Calculations on melt-quenched amorphous CaTiLa (atomic ratio Ca:Ti:La = 64:26:10) with r2SCAN (remark: a learned potential made the glass; the alloy has partly unmixed) yield a specific mass of 2.40 g/cm3.